Ba2CaS3 [P-3m1, #164], Na dopant on a Ba site, 1 in every 8 substituted by GGA-PBEsol => substitution energy 3.6 eV